Q: What does GGA-PBEsol give for a (100) film of CsCdAs (about 9 Å thick (on the ordered crystal's own axes), with Sb for the outermost As)?
A: The electron affinity is 2.6 eV.